Computed values

Q: What does HISS give for an O vacancy near the interface of amorphous Al$_{2}$O$_{3}$ on cubic bixbyite In$_{2}$O$_{3}$(001) (interface 2, depth 3.1 Å into a-Al$_{2}$O$_{3}$, 3 aluminum neighbors) (remark: one site in one model; one charge is only metastable; the same calculation in HSE06 missed its lab check)?
A: The (+1/0) charge-transition level measured from the valence-band top of bixbyite In$_{2}$O$_{3}$ is 4.06 eV.